Calculated properties

When Bi2PoO4Se [P4/mmm] is calculated with r²SCAN, the electron density-of-states effective mass is 0.26 mₑ, the effective conduction band density of states (300 K) is 3.3e+18 cm⁻³, the energy separation to the next conduction band is 0.58 eV, the effective hole mass is 0.69 mₑ, the effective hole mass for density of states calculations is 2.7 mₑ and the valence band effective density of states N_v at room temperature is 1.1e+20 cm⁻³.

When Ti3Fe4Zn [P4/mmm] is calculated with r²SCAN, the formation energy per atom is -0.1 eV/atom.